DFT results

formula, space group, system, functional, remark, surface energy [J/m2]
LaCuAl3, I4mm, (112) surface, DFT (r2SCAN), -, 1.3
triclinic CaNbO3(010) slab, P-1, -, DFT (r2SCAN), -, 1.1
1T-molybdenum disulfide(10-11) slab, -, -, r²SCAN+rVV10, perhaps lowered by a distortion, 0.3
monoclinic Pd4TiZn3(12-2) slab, P2_1/m, -, DFT (r2SCAN), -, 1.4
rhombohedral ordered Ge0.125Si0.875(10-17) slab, R-3m, -, DFT (r2SCAN), -, 1.4
trigonal Fe7Mn2Si3(0001) slab, P-3m1, -, DFT (r2SCAN), -, 2.1
tetragonal HfO6Zr2(001) slab, P4_2/nmc, -, DFT (r2SCAN), -, 1.4
tetragonal As2SeZn4(301) slab, I-42d, -, r²SCAN+rVV10, -, 0.6
ZrP, Fm-3m, (100) surface, DFT (r2SCAN), -, 0.8
GaTh2N2, P4/nmm, (102) surface, DFT (LDA), -, 1.4
Al7P5Se3, P3m1, (11-20) surface, r²SCAN+rVV10, -, 0.9
Ti2Al5Ge, Cmmm, (110) surface, DFT (PBEsol), -, 1.5
orthorhombic Cl2GeSe(011) slab, Pna2_1, -, DFT (r2SCAN), -, 0.0
triclinic Ge6SbSc3Te12(1-10) slab, P-1, -, r²SCAN+rVV10, -, 0.4
cubic Bi6Mg4NiRh6(110) slab, Im-3m, spin polarisation off, r²SCAN+rVV10, -, 1.0
Ru2AlGeSi, P4/mmm, (001) surface, DFT (r2SCAN), -, 1.4
cubic LiNO3 (lithium nitrate), P4_332, (211) surface plane, r²SCAN+rVV10, -, 0.2
TiTaO4, I41md, (100) surface, DFT (r2SCAN), -, 0.9
triclinic Ca4F4O8WY2(02-1) slab, P-1, -, r²SCAN+rVV10, -, 0.9
orthorhombic ordered Mg0.5Zn0.5O(010) slab, Pna2_1, -, DFT (r2SCAN), -, 1.4
tetragonal LaNiP2Pd(101) slab, P4/nmm, spin polarisation off, DFT (r2SCAN), -, 1.2
B2 tin telluride(210) slab, -, -, r²SCAN+rVV10, perhaps lowered by a distortion, 0.2
Ti2W, P-3m1, (01-11) surface, DFT (r2SCAN), -, 2.2
rhombohedral CuLu6Pt7(10-10) slab, R-3, -, DFT (r2SCAN), -, 1.4
trigonal Ca5O15Ta4(0001) slab, P-3m1, -, DFT (r2SCAN), -, 1.2
LiFeSiO4, Pnma, (101) surface, DFT (r2SCAN), -, 1.0
cubic Co3FeGa2Ti2(100) slab, Pn-3m, -, DFT (r2SCAN), -, 2.5
Al3O3(PO4), C2, (111) surface, DFT (r2SCAN), -, 1.2
rhombohedral BNZr2(0001) slab, R-3m, -, DFT (r2SCAN), -, 2.3
orthorhombic Bi2O5Zr(010) slab, Pnma, -, DFT (r2SCAN), -, 0.6
orthorhombic AlBaLaO4(010) slab, P2_12_12_1, -, DFT (r2SCAN), -, 1.1
tetragonal FeGa2(112) slab, P4/mmm, -, DFT (r2SCAN), -, 1.7